DFT results

isolated Cu adatom on Ir(111) under 3% biaxial tensile strain | transition-state theory on r²SCAN+rVV10 (remark: not checked against measurements; the program warned about an electronic state) | hopping rate per path in the easiest direction at 25 °C 3.8e+09 s⁻¹ | hopping rate per path in the easiest direction at 100 °C 1.4e+10 s⁻¹ | hopping rate per path in the easiest direction at 250 °C 6.1e+10 s⁻¹
pristine (0001) facet of Ru, ordered monolayer of the thiol C6H6S (R-SH → RS* + ½ H2, R = phenyl), areal density 3.17 nm⁻², 1-molecule supercell | r²SCAN+rVV10 on rev-vdW-DF2 geometries (remark: not checked against measurements) | grafting energy per molecule from the vapour onto the ungrafted surface (favourable when negative) -2.98 eV | work function of the bare surface 5.17 eV